Simulation summary

With r²SCAN, we obtain for RuRh4 intermetallic in I4/m a real part of the dielectric function at 633 nm of -37 and an absorptive part ε_2 of the complex permittivity for 633 nm light of 37.

With r2SCAN + SOC, we obtain for cesium sodium aluminum bromide (CsNaAl2Br8) in R-3 an energy separation of the spin-split valence bands of 0.00 meV, a valence-band spin-splitting coefficient α of 0.00 eV Å, an energy separation of the spin-split conduction bands of 0.00 meV and a CB spin-splitting coefficient α of 0.00 eV Å.

With HSE06, we obtain for barium yttrium iron oxide (Ba2YFe3O8) in P4/mmm a calculated E_g^dir of 2.76 eV.

Calculations on C16H12N2S3 in P-1 with r2SCAN+rVV10 shifted to the HSE06 gap yield a real part of the refractive index at 589 nm with the electric field 33° off the b axis of 1.71, a refractive index for 589 nm light polarised at an angle of 21° to the a-axis of 2.02 and a refractive index at 589 nm at 13° to the c axis of 2.15.